DFT results

Sc4IrAu3 (P4/mmm) / DFT-r2SCAN / reflectance (450 nm): 28 % / reflectance (550 nm): 32 % / reflectance (633 nm): 51 % / reflectance (650 nm): 54 %